formula	symmetry	case	functional	remark	result
Th₂SnO₅	P4/nmm	-	HSE06 hybrid DFT	-	theoretical band gap 2.8 eV
Li₄CdGe₂Te₂Se₅	Cc	-	derived from HSE06, and from the study of doping limits (r2SCAN+rVV10, against HSE06's band edges)	-	energy difference between the n-type and p-type doping limits 0.54 eV
Zr₂CrAl₃	R3̄m	-	r2SCAN meta-GGA	-	cell volume per atom 18 Å3/atom
Ni3Rh2AgGa4Bi	P4/nmm	-	r2SCAN meta-GGA	-	cell volume per atom 15 Å3/atom
(116) ScPt₅Ge surface	I4/mmm	-	r2SCAN meta-GGA	-	surface energy per unit area 1.7 J/m2
(123̄2) Lu₂CuAl₃ surface	R3̄m	-	r2SCAN meta-GGA	-	work function φ 3.7 eV
AgTa₂Re₂O₁₂	C2	-	r2SCAN meta-GGA	-	magnetization M 0.0 μB/atom
K₈OsTa₇O₂₃N	P4mm	-	r2SCAN meta-GGA	-	cell volume per atom 13 Å3/atom
BaCu₉Al₄	Ima2	-	r2SCAN meta-GGA	-	magnetization M 0.0 μB/atom
CaZr₃N₃H	Pm3̄m	-	r2SCAN meta-GGA	the magnetic order is undecided	largest local moment 0.13 Bohr magnetons; saturation magnetization 0.12 T; magnitude of the spin polarization at the Fermi level 11 %; E(lowest non-FM order) − E(FM) 2 meV per magnetic atom
OsPd11Au4Sn16	P-3m1	-	r2SCAN meta-GGA	-	formation energy per atom -0.4 eV/atom
(11̄0) Ca₁₅Ti₁₅Ru₂O₄₈ surface	P1	-	r2SCAN meta-GGA	may be polar	surface energy per unit area 1.4 J/m2
Sc₄AsS₄	I4/m	-	r2SCAN+rVV10	-	G 55 GPa; Young's modulus 135 GPa
ordered Ba₀.₂Sr₀.₈O	P6₃/mmc	-	r2SCAN+rVV10	-	cell volume per atom 18 Å3/atom
Cu2ThTi2O7	Cmcm	(100) surface	r2SCAN meta-GGA	-	surface energy per unit area 0.7 J/m2
AuInO₂	R3̄m	-	HSE06 hybrid DFT	-	theoretical lowest direct bandgap 2.52 eV; theoretical band gap with SOC 0.96 eV
LiCa₂AsSe	P6₃/mmc	-	r2SCAN+rVV10	-	density 3.53 g/cm^3; energy relative to competing phases 26 meV/atom; cohesion energy 4.01 eV/atom
antifluorite Ca₂Ge	-	-	HSE06 hybrid DFT	-	theoretical lowest direct bandgap 1.08 eV
(110) KInTe₂ surface	I4/mcm	-	r2SCAN+rVV10	-	surface energy per unit area 0.3 J/m2
Hg₂Zn	P6₃/mmc	-	r2SCAN+rVV10	-	formation energy per atom 0.1 eV/atom
RhGeO₄	Cmmm	-	r2SCAN meta-GGA	-	formation energy per atom -1.3 eV/atom
HfTa₂B₂C₂	P6₃/mmc	-	r2SCAN meta-GGA	-	surface formation energy of the most favourable termination of the easiest face at the C-rich extreme 2.58 J/m2; electron work function for the energetically most favorable surface orientation and termination in the carbon-rich limit 3.83 eV
Mg8MoCd7Sn16As32	P-4	-	r2SCAN+rVV10	-	bulk modulus 57 GPa
Rb₂HgCd₂Te₄	I222	-	r2SCAN+rVV10	-	density 5.65 g/cm^3; energy relative to competing phases 12 meV/atom; cohesion energy 2.41 eV/atom